Calculated properties

Ba2PbPdO4 [I4/mmm]
functional: r²SCAN
remark: doubtful: two programs disagree under PBEsol
energy of mixing from Ba3PdO4 and Pb3PdO4 in the I4/mmm structure: -85.60 meV/atom

BaPb2PdO4 [I4/mmm]
functional: r²SCAN
remark: doubtful: the cell and its end members may not have kept one structure
energy of mixing from Ba3PdO4 and Pb3PdO4 in the I4/mmm structure: 56.58 meV/atom